{"formula": "Ru(0001), with a quarter layer of O in hcp hollows (2×2)", "case": "adsorbed product of the step Pt(MeCp)Me3 → C9H15Pt* + H* (Pt(MeCp)Me3 dissociates at a C-H bond of the ring's methyl), coverage 0.99 per nm²", "xc": "r²SCAN on r²SCAN+rVV10 geometries", "remark": "the product may have lower forms", "work function Φ of the adsorbate/substrate system [eV]": 4.20}
{"formula": "clean (110) surface of RuAl", "case": "reacted Ta(NMe2)5 (split into C8H24N4Ta (on Al and Ru), C2H5N (on Al and Ru) and H (on Ru)), coverage 1.00 × 10¹⁴ cm⁻²", "xc": "r²SCAN on r²SCAN+rVV10 geometries", "remark": "other products may be lower", "work function Φ of the adsorbate/substrate system [eV]": 2.99}
{"formula": "bare CoSi2(111), ending in a Si-Co-Si trilayer", "case": "reacted HCOOH (split into OH (on Si) and CHO (on Co and Si)), coverage 0.91 per nm²", "xc": "r²SCAN on r²SCAN+rVV10 geometries", "remark": "other products may be lower", "work function Φ of the adsorbate/substrate system [eV]": 4.99}
{"formula": "bare Ir(111)", "case": "intact adsorbed aniline, coverage 0.98 per nm²", "xc": "r²SCAN on r²SCAN+rVV10 geometries", "work function Φ of the adsorbate/substrate system [eV]": 3.81}
{"formula": "bare (110)-oriented molybdenum surface", "case": "adsorbed product of the step Ti(NMe2)4 → Ti(NMe2)3* + NMe2*, coverage 0.89 × 10¹⁴ cm⁻²", "xc": "r²SCAN on r²SCAN+rVV10 geometries", "remark": "the product may have lower forms", "work function Φ of the adsorbate/substrate system [eV]": 2.99}
{"formula": "bare (111)-oriented copper surface", "case": "reacted ZnEt2 (split into C2H5Zn (on Cu) and C2H5 (on Cu)), coverage 0.67 × 10¹⁴ cm⁻²", "xc": "r²SCAN on r²SCAN+rVV10 geometries", "remark": "other products may be lower", "work function Φ of the adsorbate/substrate system [eV]": 4.51}
{"formula": "bare TiN(100)", "case": "intact adsorbed Hf(NMe2)4, coverage 0.86 per nm²", "xc": "r²SCAN on r²SCAN+rVV10 geometries", "work function Φ of the adsorbate/substrate system [eV]": 2.37}